First-principles data

Within PBEsol ΔSCF on r2SCAN+rVV10 geometries, a surface Ti atom (bonded to 5 N, and to F of the adsorbate; 0.2 Å above the adsorbate-free surface's top heavy atom; one of 3 alike) beside reacted ClF3 (split into Cl (on Ti) and 3 × F (on Ti)) on clean TiN(100) (adsorbate coverage of 0.86 per nm²) (remark: its lab check passed, but had no case like this; other products may be lower) is found to have a Ti 2p3/2 chemical shift referenced to the substrate's own Ti 2p3/2 line of 0.88 eV.